DFT results

Crystal, Space group, Case, Method, Result
TaAu5, Amm2, "neutral Au vacancy (V(Au)) (site 3 of 5), 36-atom cell", LDA, N(E) within ~0.4 eV of EF 0.505 states/eV per atom
NbAgGa2, P4/mmm, "substitutional Ge on the Ga site (Ge(Ga)), 1 in 16", r2SCAN+rVV10, N(E) within ~0.4 eV of EF 0.302 states/eV per atom
Zr4Os, P-1, -, HSE06, N(E) within ~0.4 eV of EF 0.840 states/eV per atom
Sr2Cu4Ga3Sn, P-4m2, "substitutional Pd on the Cu site (Pd(Cu)) (site 3 of 3), 6.25% Pd", HSE06, N(E) within ~0.4 eV of EF 0.361 states/eV per atom
Sc2Zr2BiAs, I4mm, -, LDA, N(E) within ~0.4 eV of EF 0.878 states/eV per atom
Zr8N7, C2/m, -, BLYP, N(E) within ~0.4 eV of EF 0.332 states/eV per atom
V8Ga2C3N3, P-3m1, -, r2SCAN+rVV10, N(E) within ~0.4 eV of EF 0.605 states/eV per atom
Y2PdCuAl4, Amm2, "substitutional Zn on the Al site (Zn(Al)) (12-fold site), 1 in 16", r2SCAN, N(E) within ~0.4 eV of EF 0.334 states/eV per atom
MnPdCu4, F-43m, "substitutional Re on the Mn site (Re(Mn)), 1 in 4", r2SCAN, N(E) within ~0.4 eV of EF 0.450 states/eV per atom; spin polarization near EF -13.87 %; cell spin magnetic moment 13.58 Bohr magnetons; highest spin magnetic moment among all atomic sites 4.291 Bohr magnetons
Ca2Pt7ZnP3, I-4m2, -, r2SCAN+SOC, N(E) within ~0.4 eV of EF 0.310 states/eV per atom
Zr6N6Te2S, P-31m, -, r2SCAN+SOC, N(E) within ~0.4 eV of EF 0.051 states/eV per atom
Ti4O5, I4/m, "substitutional H on the O site (H(O)) (4-fold site), 1 in 20", r2SCAN+D3(BJ), N(E) within ~0.4 eV of EF 0.474 states/eV per atom
Mg4Au3In, R-3m, -, AM05, N(E) within ~0.4 eV of EF 0.284 states/eV per atom
A15 Mo3Sn, -, "substitutional As on the Sn site (As(Sn)), 12.5% As", r2SCAN, N(E) within ~0.4 eV of EF 0.549 states/eV per atom
SnSTe, R3m, -, AM05, N(E) within ~0.4 eV of EF 0.299 states/eV per atom
Y10In3Te3, P-62m, -, r2SCAN+rVV10, N(E) within ~0.4 eV of EF 0.695 states/eV per atom